DFT results

[EAM (force field)] monoclinic FeNi4Pd (space group C2/m): volume = 11.8 Å³/atom
[DFT-HSE06] monoclinic CaIn2S3Te (space group C2): volume = 28.5 Å³/atom
[DFT-r2SCAN] hexagonal CoCuP2Sr2 (space group P-6m2): volume = 20.3 Å³/atom
[DFT-PBEsol] Ta2RuFe3 (space group P63/mmc): volume = 13.0 Å³/atom
[MACE-MPA-0+D3(BJ) (machine-learned potential)] MgV2Cl6 (space group C2/m) (remark: not the ground state): volume = 21.3 Å³/atom
[DFT-r2SCAN] MgIrRhAl (space group F-43m): volume = 13.8 Å³/atom
[DFT-PBEsol] rhombohedral CuHfNS (space group R-3m): volume = 13.7 Å³/atom
[DFT-r2SCAN] tetragonal CuRhRu4Ti6 (space group I4/mmm): volume = 14.5 Å³/atom
[r2SCAN+rVV10] rhombohedral C4MoTi3 (space group R-3m): volume = 10.1 Å³/atom
[DFT-HSE06] Ba2ScSnO6 (space group P4/mmm): volume = 14.3 Å³/atom
[DFT-r2SCAN] monoclinic BaCd2Rb2S2Se2 (space group Cm): volume = 32.7 Å³/atom
[DFT-r2SCAN] tetragonal Mg5Pt3 (space group I4/mcm): volume = 17.4 Å³/atom
[DFT-r2SCAN] monoclinic AlIn2Mn3 (space group P2/m): volume = 16.9 Å³/atom
[DFT-PBEsol] cubic BeTe4Zn3 (space group P-43m): volume = 26.4 Å³/atom
[N12] monoclinic CuO8P3 (space group C2/m): volume = 13.2 Å³/atom
[DFT-PBEsol] monoclinic CoIr2Mn3Si6 (space group C2/m): volume = 11.4 Å³/atom